Simulation summary

When MgSe (space group P63mc) (on the lattice of MgS) is calculated with LAK, the computed smallest direct gap is 4.510 eV. In the lab, unstrained MgSe (zincblende, F-43m) shows a band gap of 4.0 eV. We ran PET-MAD-S 1.6 (machine-learned potential) on ScLiSn (space group No. 216) and found that its lowest optical phonon at the zone centre (negative if imaginary) is 170.2 cm⁻¹. We ran PET-OMAD-S (machine-learned potential) on Sc6CdB2Sb (space group No. 123) and found that its elastic constant C44 is 44.73 GPa. We ran CHGNet 0.3.0 (machine-learned potential) on rock-salt strontium oxide (space group No. 225) (+2% uniaxial deformation along [001], cell otherwise fixed) and found that its energy relative to the unstrained cell is 2.365 meV/atom and its uniaxial stress, positive in tension is 2.264 GPa. We ran r²SCAN on CdMnO2 (space group No. 166) (at a pressure of 5 GPa) (remark: doubtful) and found that its density of states within about 0.2 eV of the Fermi level is 0.071 states/eV per atom and its spin polarisation near the Fermi level is 87.45 %. When SrHf7 (space group No. 25) ((001) in-plane biaxial strain of +2.25%) is calculated with PBEsol, the density of states within about 0.2 eV of the Fermi level is 0.896 states/eV per atom, the energy relative to the unstrained cell is 12.05 meV/atom and the mean in-plane stress, positive in tension is 3.738 GPa. We ran SevenNet-0 (machine-learned potential) on Sr2ZrPbO6 (space group No. 87) and found that its energy relative to the Amm2 structure is -50.22 meV/atom. We ran PBE+U on CaTa2V2O11 (space group No. 166) and found that its net magnetic moment is 0.0 μB/atom. When HfGeSi4N8 (space group No. 160) is calculated with optB88-vdW, the mean electron effective mass is 0.35 m_e. We ran PBE on a 2D slab of tin diselenide (SnSe2) (in the unit cell of SnS2) and found that its ionization energy is 5.6 eV. We ran LDA (VWN) on Ga2PSb (space group No. 156) (in the unit cell of Ga2AsSb) and found that its computed band gap is 0.0 eV. When InAsNi2O6 (space group No. 146) is calculated with CHGNet 0.3.0 (machine-learned potential), the volume is 11 Å³/atom. We ran rev-vdW-DF2 on InBAl2As4 (space group No. 6) and found that its computed band gap is 0.5 eV. We ran PBEsol on Au4NI (space group No. 119) and found that its density of states within about 0.2 eV of the Fermi level is 0.178 states/eV per atom. When Sn5Se2Te3 (space group No. 166) (ε_[0001] = +2.4%, uniaxial) is calculated with LDA, the volume is 28 Å³/atom. When a sheet of HfSnSe4 (+2% uniaxial strain along a shortest lattice vector, other dimensions held) is calculated with PBE, the mean distance to the nearest neighbour is 2.713 Å, the height between the outermost atoms is 3.156 Å, the shortest distance from Se to its first shell of neighbours is 2.699 Å and the longest distance from Se to its first shell of neighbours is 2.810 Å.